DFT results

r2SCAN gives oxygen vacancy near the GeO2/Ge(001) interface (distance to interface 2 = 0.1 Å, in a-GeO2, Ge coordination number 2) (remark: one site in one model; shallow levels aren't counted) a charge state stable for all Fermi levels in the Ge band gap of 0.00 e.

r²SCAN+rVV10 gives WF6 precursor or reactant on an unpassivated monoclinic HfO2(001) surface (molecular adsorption, coverage 0.95 nm⁻²) (remark: the surface is metastable, as it has a lower form; at best metastable, as a reacted form is lower in r2SCAN+rVV10; a bond of the surface opens) an adsorption-induced deformation energy of the surface of 6.46 eV, an adsorbate distortion energy of 6.13 eV, an interaction energy of the deformed adsorbate and surface of -16.31 eV and a nonlocal vdW term of the adsorption energy of -0.57 eV.

HSE06 gives Cu on Ge's site in diamond-cubic Ge [Fd-3m] (in its lowest form at each charge) (remark: the spin is unsure) a (-1/-2) charge transition level above the VBM at -1.5% hydrostatic volume change of 0.392 eV, a (-1/-2) charge transition level above the VBM at +1.5% hydrostatic volume change of 0.357 eV, a defect level (-1/-2) above E_v with -2% biaxial strain in the (001) plane, in the energetically preferred orientation of 0.375 eV, a defect level (-1/-2) above E_v with +2% biaxial strain in the (001) plane, in the energetically preferred orientation of 0.271 eV and a thermodynamic transition level (-1/-2) relative to the valence band maximum, uniaxial stress along [110] giving +1% strain, energetically preferred orientation of 0.350 eV.

PBEsol gives Ti at the coincidence interface of Ru(0001) with Si-terminated 3C-SiC(111) (one solute atom per 0.76 nm², matched at 4:3 surface cells, rotated by 30°, SiC strained by 1.4% and 1.4%) (remark: not checked against measurements; an idealized interface, with no sites tried inside the SiC) a ΔE_seg for the most stable segregation site, bulk Ru substitutional reference (negative = attractive) of -0.95 eV.

rev-vdW-DF2 on r²SCAN+rVV10 geometries gives one Ne atom in densified vitreous SiO2 (at one cell's lowest site, centred 3.02 Å from the nearest atom of the undisturbed glass, closest contacts Ne to O 3.03 Å and Ne to O 3.05 Å) (remark: not checked against measurements; the glass is a bond-switching model) an insertion energy (from the gas phase, negative when bound) of -0.12 eV.

HSE06 gives a single N-for-O substitution in amorphous-phase InGaZnO4 (oxygen position formerly bound to gallium (1.81 Å), zinc (2.00 Å) and indium (2.10 Å)) (remark: a learned potential made the glass; not checked against measurements, and a related check on crystals missed; a single hole may be bound too weakly; one site in one model) an effective U parameter (correlation energy) of -0.09 eV.

LAK on r²SCAN geometries gives an In atom (bonded to 6 O at 2.09 to 2.51 Å) in amorphous mixed oxide of indium, gallium and zinc in the atomic proportions 4:2:3 (sample 1, generated by quenching, no defect introduced) (remark: such values missed their lab check, which had only other elements; a learned potential made the glass) a ¹¹⁵In quadrupolar coupling constant C_Q of -235 MHz.

B2GP-PLYP-D3(BJ)//ωB97X-D3(BJ) gives gaseous B(OMe)3 (name: trimethoxyborane) (remark: not checked against measurements) a VIE of 10.54 eV and a first adiabatic ionization energy of 10.10 eV.

CCSD(T)//ωB97X-D3(BJ) predicts that the gas-phase dissociative ionization e⁻ + SnH2Cl → SnH2⁺ (as loosely held pieces) + Cl + 2 e⁻ (remark: not checked against measurements) has a thermochemical threshold E_th(0 K) of 10.52 eV.

PBEsol on HSE06 geometries predicts that the silicon–vacancy complex (SiN–VN) in beta-silicon nitride (charge +1, spin 1/2, on the N site with 3 Si at a mean 1.73 Å and the N site with 3 Si at a mean 1.74 Å, about C1 symmetry, nucleus: Si with 4 N at 1.72 to 1.73 Å, 2.9 Å from the atom with the most spin) (remark: the isotropic part lacks core polarization) has an isotropic part of the ²⁹Si hyperfine tensor of -25.8 MHz and a ²⁹Si anisotropic hyperfine parameter b (with A∥ = a + 2b) of -2.10 MHz.

rev-vdW-DF2 predicts that the reaction MoH2Cp2* → MoH2(Cp)* + (Cp)* on Mo(110) precovered with 6.8 O per nm² (slab area 1.75 × 10⁻¹⁴ cm² per cell) has a molybdenum-carbon distance in the activated complex (bond being broken) of 2.86 Å, a ν‡ (magnitude of the imaginary frequency, fixed slab) of 71 1/cm, a transition-state net Bader charge of the adsorbate of -1.32 e and a zero-point vibrational energy correction to the forward reaction barrier of -0.05 eV.

r2SCAN predicts that an O vacancy in amorphous In-Ga-Zn oxide (In:Ga:Zn = 3:2:1) (mean over O sites bonded to 2 In + 1 Ga) (remark: a learned potential made the glass; not checked against measurements) has an energy referenced to the average over O sites, charge +2 of 0.00 eV.